DFT (r2SCAN) predicts that trigonal Al6P3AsSb2 (P3m1, No. 156) (with the lattice vectors of Ga6P3AsSb2) has an elastic constant C33 of 155.7 GPa, an elastic constant C44 of 36.94 GPa, a Poisson's ratio (Hill average) of 0.264, a longitudinal speed of sound in a polycrystal of 6.273 km/s, a transverse speed of sound in a polycrystal of 3.551 km/s and an elastic Debye temperature of 410.9 K.